Calculated properties

At the MACE-MPA-0 (machine-learned potential) level, the (100) surface of cobalt monoboride (CoB) (Pnma) (7.6 Å thick layer) shows a specific surface energy of 2.6 J/m2.